r2SCAN run on amorphous In-Zn oxide (In:Zn = 1:3), Zn atom (bonded to 4 O; 3.23 Å from the defect) at interstitial H (charge +1; as a hydroxyl; nearest metals Zn at 2.3 Å, Zn at 2.4 Å, In at 2.7 Å, Zn at 2.9 Å and Zn at 3.2 Å) (remark: not checked against measurements; a learned potential made the glass; includes a lasting rearrangement of the glass; without the cell's charged background, about 0.2 eV higher per unit of positive charge; with the core hole its sign may differ) finished: initial-state Zn 1s binding energy relative to the average for zinc in the defect-free film = -0.17 eV, initial-state zinc 1s core-electron binding energy minus that of the same atom without the defect = -0.02 eV
r²SCAN on r²SCAN+rVV10 geometries run on hydroxyl-covered hexagonal La₂O₃(0001) bearing 10.0 OH groups per square nanometer, Si atom (in Cl5Si2; bonded to 3 Cl and Si, and to O of the surface) of the adsorbed product of the step O-H* + Si2Cl6 → O-Si(SiCl3)Cl2* + HCl (SiCl3 = trichlorosilyl), adsorbate coverage of 0.83 per nm² (remark: one of several forms of this termination; the surface is metastable, as it has a lower form; the product may have lower forms) finished: ground-state partial charge on Si from Bader analysis = 2.40 e
HSE06 run on theta-Al₂O₃, substitutional N on the O site, oxygen site having 4 aluminum neighbours, mean distance 1.93 Å, excess of spin-up over spin-down worth 1 μB at charge 0 and 0 μB at charge -1, charge 0 relaxed to a metastable form finished: (0/-) thermodynamic transition level above the valence band edge = 1.91 eV, (0/-) thermodynamic transition level below the conduction band edge = 4.66 eV
r2SCAN run on interstitial H in amorphous In-W oxide (In:W = 14:1), 156-atom sample no. 6, Fermi level at the conduction band minimum, against ½H2 (remark: a learned potential made the glass; not checked against measurements) finished: minimum formation energy among the sites for charge +1 = -1.72 eV, E_form at the most stable site (q = -1, hydride only for q = -1) = 1.12 eV
r2SCAN run on Cl substituting for Co at the coincidence interface of B20 CoSi(001) with Ti(0001), one solute atom per 1.15 nm², matched at 6:15 surface cells, rotated by 0°, Ti strained by 3.4% and -0.5% (remark: not checked against measurements; an idealized interface, with no sites tried inside the Ti; the partner has distorted; r2SCAN probably overstates its magnetism; a lower, rearranged form isn't counted; the host has moments that may be an artifact; the interface was relaxed in a higher electronic state; the solute relaxes over 1 Å off that site) finished: solute segregation energy to the energetically preferred site from a substitutional site in bulk CoSi (negative if bound) = -5.93 eV
HSE06 (relaxed in HSE06) run on V_O in a-In-Al-O (In:Al = 2:1), averaged over sites (remark: a learned potential made the glass; not checked against measurements) finished: smallest single-jump barrier for the vacancy to move, charge +2 = 0.59 eV
optB86b-vdW on r²SCAN geometries run on ScAl [Pm3̄m], vacancy-mediated migration of Si, from substitutional Si on the Sc sublattice plus an Sc vacancy, the most stable pair having Si on an Al site (remark: the same calculation in r2SCAN missed its lab check; the whole cell distorts, so it may depend on the cell's size; may not be converged with the cell's size) finished: Ea for diffusion at constant cv = 0.79 eV
HSE06 run on cubic InP [F4̄3m], substitutional Sb on the In site, spin-polarized, total moment 1 μB at charge state +1 and 0 μB at charge state 0 (remark: such energies were too low in their lab check) finished: vertical defect-to-conduction-band transition energy, initial charge 0 = 0.38 eV, vertical emission energy for radiative hole capture at charge state 0 = 0.97 eV, vertical hole photoionization energy of the defect in charge state +1 = 1.35 eV
r²SCAN+rVV10 run on amorphous As2Se3, reaction Se-Se + HCl → Se-Cl + H-Se of one molecule with one Se-Se bond, at one 2.33 Å bond picked as typical, with the attacked Se bonded to 1 Se and 1 As, and the leaving Se to 1 Se and 1 As at an angle of 108° to the bond (remark: a learned potential made the glass; the highest of 2 saddles; a higher saddle may lie on the way) finished: zero-point energy (ZPE) contribution to the transition state energy, referenced to the isolated molecule and the empty glass = 0.03 eV
r²SCAN molecular dynamics run on Si₃N₄, recoiling N atom, β-Si₃N₄ structure, on a threefold axis, 3-fold coordinated by Si, 182-atom supercell at 0 K, PKA direction about 3° off a bond axis, pointing toward that neighbour, 3° from the nearest bond direction, 87° from the c axis, impact parameter 0.1 Å with the Si atom 1.7 Å ahead, single trajectory at a PKA energy of 51.4 eV finished: PE at 26.03 fs, referenced to the perfect lattice = 23.05 eV, PE at 39.06 fs, referenced to the perfect lattice = 35.41 eV, PE at 58.71 fs, referenced to the perfect lattice = 40.99 eV, PE at 89.22 fs, referenced to the perfect lattice = 35.78 eV, PE at 130.96 fs, referenced to the perfect lattice = 32.62 eV, PE at 196.8 fs, referenced to the perfect lattice = 26.97 eV
LAK with a full core hole on r²SCAN geometries run on a-InGaO (In:Ga = 1:5), O atom (of a hydroxyl; neighbours Ga at 1.87 Å (which has 5 O), In at 2.19 Å (5 O); H at 0.978 Å; 0.98 Å from the defect) at interstitial H (charge +1; as a hydroxyl; nearest metals Ga at 2.4 Å, Ga at 2.5 Å, In at 2.7 Å, Ga at 2.8 Å and Ga at 3.0 Å), 1 eV broadening, energies calibrated against the measured ZnO peak (remark: not checked against measurements; a learned potential made the glass) finished: oxygen K-edge photoabsorption cross section at peak 1 of 2 = 1.30 Mb, oxygen K-edge photoabsorption cross section at peak 2 of 2 = 1.39 Mb
optB88-vdW//rev-vdW-DF2 run on adsorbed CoH(PF₃)₃ on CoSi(100) (mixed Co/Si termination, 15.4 Si/nm² preadsorbed), surface cell area 1.56 nm² (remark: the same calculation in rev-vdW-DF2 missed its lab check on clean surfaces; the layer is metastable; the clean surface was searched harder than the layer) finished: ΔE_ads relative to the clean surface (positive = weaker adsorption) = 0.50 eV
r2SCAN run on a-InGaZnO (In:Ga:Zn = 2:3:1), O atom (bonded to 1 In, 1 Ga and 2 Zn; 3.31 Å from the defect) at an O vacancy holding one H (charge +1; as H on metal; the missing O was bonded to 1 In, 2 Ga and 1 Zn; nearest metals Ga at 2.0 Å, Zn at 2.1 Å, In at 2.3 Å, Ga at 2.4 Å and Ga at 3.4 Å) (remark: not checked against measurements; a learned potential made the glass; includes a lasting rearrangement of the glass; without the cell's charged background, about 0.2 eV higher per unit of positive charge; with the core hole its sign may differ) finished: initial-state O 1s binding energy relative to the average for oxygen in the defect-free film = 0.11 eV, initial-state oxygen 1s core-electron binding energy minus that of the same atom without the defect = 0.25 eV
HSE06 run on a Si vacancy near the interface of Si2N2O on Si(001), 0.9 Å into the Si from interface 1, at a site bonded to 2 N + 2 Si (remark: one site in one model; the carrier is trapped on other atoms nearby; its rebonding leaves an atom further out short of a bond; this method missed its lab check) finished: 29Si isotropic hyperfine interaction at the main spin-bearing atom, charge state +1 = -236.8 MHz
PBEsol on rescaled r²SCAN geometries run on Au [Fm3̄m], F trapped at a vacancy, exposed to F₂ gas at 1 bar, equilibrium vacancy population, compound formation suppressed (remark: not checked against measurements; it has a very soft mode at the vacancy, so its vibrations are rough; beyond the dilute limit, so only a formal value) finished: log10 of the equilibrium concentration of dissolved F in atoms per host atom at 100 °C = 6.3, log10 of the equilibrium concentration of dissolved F in atoms per host atom at 400 °C = 2.5, log10 of the equilibrium concentration of dissolved F in atoms per host atom at 800 °C = 0.8
G0W0@ωB97X-D3(BJ)//ωB97X-D3(BJ) run on gaseous MnCp(CO)(OH2), name: aqua(carbonyl)(cyclopentadienyl)manganese (remark: not checked against measurements; a ground state's spin is unsure) finished: binding energy of occupied level 13, counted from the highest, with levels of like energy grouped = 14.0 eV, binding energy of occupied level 14, counted from the highest, with levels of like energy grouped = 14.3 eV, binding energy of occupied level 15, counted from the highest, with levels of like energy grouped = 14.4 eV, binding energy of occupied level 16, counted from the highest, with levels of like energy grouped = 14.5 eV, binding energy of occupied level 17, counted from the highest, with levels of like energy grouped = 16.3 eV, binding energy of occupied level 18, counted from the highest, with levels of like energy grouped = 17.2 eV